First-principles data

Sn2NiFeV2 (I-42d, No. 122), neutral tin vacancy, calculated in a cell of 24 atoms; GGA-PBEsol; calculated occupied-unoccupied gap 0.000 eV
In3P2As (Pmm2, No. 25), neutral phosphorus vacancy (site 1 of 3), calculated in a cell of 24 atoms; DFT-LDA; calculated occupied-unoccupied gap 0.000 eV
TlSe-type GaInTe2, indium-site gold, 12.5% Au doping; rSCAN; calculated occupied-unoccupied gap 0.000 eV
PtSnZr2Se8 (P3m1, No. 156); HSE06+D3(BJ); calculated occupied-unoccupied gap 0.196 eV; calculated widest band gap in the vicinity of the Fermi level 0.511 eV
RuCaO4 (I41, No. 80), neutral copper interstitial, calculated in a cell of 24 atoms; r²SCAN+rVV10; calculated occupied-unoccupied gap 0.183 eV
Mg3BN3 (P4/mmm, No. 123), boron-site nickel, on 1 of 4 sublattice sites; HSEsol; calculated occupied-unoccupied gap 0.000 eV; net spin magnetic moment per cell 1 Bohr magnetons; largest atomic spin magnetic moment 1.238 Bohr magnetons
Ga2PSb (P3m1, No. 156), antimony-site sulfur (site 2 of 2), on 1 of 8 sublattice sites; HSE; calculated occupied-unoccupied gap 0.000 eV
orthorhombic CuGeO3 (Pmma, No. 51), germanium-site antimony, 25% Sb doping; DFT-LDA (remark: not the ground state); calculated occupied-unoccupied gap 0.000 eV